According to BLYP, Sr2AuO2Br (space group R-3m) has an elastic constant C33 of 74.50 GPa, an elastic constant C44 of 12.42 GPa, a Poisson's ratio (Hill average) of 0.327, a longitudinal speed of sound in a polycrystal of 3.484 km/s, a transverse speed of sound in a polycrystal of 1.768 km/s and an elastic Debye temperature of 202.2 K. According to vdW-DF3-opt2, Mg2ScZrAu2Cu2 (space group P-4m2) has a volume of 17 Å³/atom. According to GGA-PBEsol, tetragonal Cu1 Ir2 Mo1 (space group I4/mmm) has an elastic constant C13 of 255.0 GPa, an elastic constant C33 of 448.9 GPa, an elastic constant C44 of 151.5 GPa, a Drude plasma energy (mean over directions) of 5.433 eV, a Drude plasma energy (in the basal plane) of 5.159 eV and a Drude plasma energy (along c) of 5.942 eV. At the r2SCAN meta-GGA level, trigonal Al1 As1 In2 P2 (space group P3m1) ((0001) biaxial strain, ε = -3%) shows a strain normal to the (0001) plane of 1.712 %. At the rev-vdW-DF2 level, 1T-hafnium(IV) selenide (uniaxial [1-100] strain of +1.6%) shows a lowest optical phonon at the zone centre (negative if imaginary) of 88.15 cm⁻¹. At the GGA-PBEsol level, ScTe (space group P-6m2) shows an elastic Debye temperature of 319.7 K. At the GGA-PBEsol level, monoclinic Ca1 O6 Sr1 Te1 Zn1 (space group Cm) shows a mean electron mass of 0.42 m_e. At the GGA-PBEsol level, Zn5S4Se (space group R3m) shows an elastic Debye temperature of 335.8 K. According to r2SCAN meta-GGA, cubic In1 Pd1 Zr6 (space group Pm-3) has a density of states within about 0.2 eV of the Fermi level of 1.111 states/eV per atom. According to PET-MAD-S 1.6 (machine-learned potential), cubic Ir1 Ta7 (space group Pm-3) has a shear modulus (Hill average) of 77.03 GPa, a Young's modulus (Hill average) of 201.3 GPa, an elastic constant C11 of 299.7 GPa, an elastic constant C12 of 110.1 GPa, an elastic constant C44 of 67.02 GPa and a Poisson's ratio (Hill average) of 0.306. At the rMS-RPBEl level, hexagonal Cd2 In1 N1 (space group P63/mmc) shows a density of states within about 0.2 eV of the Fermi level of 0.461 states/eV per atom. At the r2SCAN meta-GGA level, SrSb2SnO6 (space group R3) (+4.5% uniaxial strain along [0001], other dimensions held) (remark: doubtful) shows an energy relative to the unstrained cell of 7.732 meV/atom and a uniaxial stress, positive in tension of 2.945 GPa. According to GGA-PBEsol, trigonal Hg1 Mg1 Te4 Zn2 (space group P3m1) ((0001) biaxial strain, ε = -2%) has an energy relative to the unstrained cell of 6.377 meV/atom and a mean in-plane stress, positive in tension of -1.694 GPa. At the DFT-LDA level, TiIrBi (space group F-43m) (remark: doubtful) shows a mean electron mass of 0.65 m_e. According to GGA-PBEsol, trigonal As3 B4 Ga2 Sb3 (space group P3m1) ((0001) biaxial strain, ε = +1%) (remark: without LO-TO splitting) has a top optical phonon of 641 cm-1. According to HSE06 hybrid DFT, tetragonal Co3 Zn1 (space group P4/mmm) has an elastic constant C44 of 102.0 GPa and a largest spin moment on one atom of 2.071 μB. At the r2SCAN meta-GGA level, trigonal Ge1 Pb6 Sn5 (space group P3m1) shows a density of 7.062 g/cm³, a mean distance to the nearest neighbour of 2.870 Å, a lattice constant a of 4.706 Å, a lattice constant c of 23.41 Å and a mean distance from the Pb site to its 4 nearest neighbours of 2.928 Å. According to HSE06 hybrid DFT, Mg3Sn2Se5 (space group R-3m) has a mean electron mass of 0.25 m_e. At the OFR2 level, HfNb2WP4 (space group Pmm2) shows an energy of formation of -0.9 eV/atom. According to EV93, rhombohedral As3 In7 P4 (space group R3m) has a mean electron mass of 0.06 m_e. According to r2SCAN meta-GGA, Ca4Mg (space group I4/m) has a density of states within about 0.2 eV of the Fermi level of 1.073 states/eV per atom. According to HSE06 hybrid DFT, Cr3PtN (space group Pm-3m) (remark: not the ground state; doubtful) has an energy of formation of 0.4 eV/atom. According to GGA-PBEsol, hexagonal ordered Al0.5In0.5Ni (space group P63/mmc) (remark: without LO-TO splitting) has a top optical phonon of 348 cm-1. According to r2SCAN+SOC, orthorhombic Al4 Ga2 Ge1 La4 Sn1 (space group Imm2) has a volume of 25 Å³/atom.